{"formula": "orthorhombic Ba4SeTe3", "sg": "Cmmm", "case": "Sb(Se) center, 1 in every 4 substituted", "xc": "r²SCAN", "substitution energy [eV]": 3.10}
{"formula": "cubic Cr", "sg": "Im-3m", "case": "Cu(Cr) center, 1 in every 32 substituted", "xc": "r²SCAN", "a-axis length [Å]": 2.831, "average bond length at the dopant site (8 nearest neighbors) [Å]": 2.496, "relative variation of the volume per atom [%]": 0.155}
{"formula": "SrLa3Zn2", "sg": "P4/mmm", "case": "(101) surface, 14.5 Å film", "xc": "r²SCAN", "D(E) averaged from about 0.2 eV below to about 0.2 eV above EF [states/eV per atom]": 1.155}
{"formula": "ZrNbO4", "sg": "I41md", "xc": "MS1", "D(E) averaged from about 0.4 eV below to about 0.4 eV above EF [states/eV per atom]": 0.479}